{"compound": "Sc₃RhIn₂AlGe₂", "space_group": "Amm2, orthorhombic", "method": "DFT-r2SCAN", "ρλ figure of merit along the worst transport axis [×10⁻¹⁶ Ω m²]": 31.9}
{"compound": "Mg₄Ag₂Au₃", "space_group": "C2/m, monoclinic", "method": "DFT-r2SCAN", "ρλ figure of merit along the worst transport axis [×10⁻¹⁶ Ω m²]": 11.6}